Computed values

- Sb3GaSe4Te2, sheet, +1% biaxial strain in its plane: HSE06@PBE (remark: doubtful) electron affinity χ 4.54 eV
- molybdenum disulphide, isolated sheet, on the lattice of MoSe2: HSE06 electron affinity χ 4.73 eV
- cuprous chloride, isolated sheet: PBEsol+D3 electron affinity χ 3.77 eV
- stannous oxide, isolated sheet: r²SCAN electron affinity χ 2.75 eV
- magnesium scandium selenide, isolated sheet: PBEsol electron affinity χ 4.18 eV
- CdAs2SnS6, sheet: r²SCAN electron affinity χ 4.50 eV
- indium monotelluride, isolated sheet: PBE electron affinity χ 3.78 eV
- MgCdBr4, isolated sheet: r²SCAN electron affinity χ 3.46 eV
- aluminum nitride, isolated sheet: PBE electron affinity χ 2.42 eV
- SnPtS2Se2, isolated sheet, +2.4% biaxial strain in its plane: PBE electron affinity χ 4.80 eV
- GeBi2Te4, sheet: PW91 electron affinity χ 4.01 eV
- InCl3, sheet, on the lattice of InBr3: PBEsol electron affinity χ 4.68 eV
- SnPtSe4, sheet, -1% biaxial strain in its plane: LDA electron affinity χ 4.87 eV
- InGaS3, isolated sheet: HSE03 (remark: doubtful) electron affinity χ 5.78 eV
- GeSb2SeTe3, sheet, +2.4% uniaxial strain in its plane, at right angles to a shortest lattice vector: PBE0@PBE (remark: doubtful) electron affinity χ 4.82 eV
- SnPtS4, isolated sheet: r²SCAN electron affinity χ 4.93 eV